First-principles data

CdMgTe₃Zn in Imm2 | r2SCAN | calculated electronic band gap: 1.79 eV
Ta2Se3S in P3m1 | r2SCAN | calculated electronic band gap: 0.00 eV
zinc-blende AlP in F-43m, (110) surface, 5.8 Å film | HSE06@PBE | calculated electronic band gap: 1.13 eV [experiment: bulk AlP (zincblende, F-43m): band gap = 2.45 eV (298 K, indirect)]
Al₃MnNi₄ in Im3̄m | PBE (remark: not the ground state) | calculated electronic band gap: 0.00 eV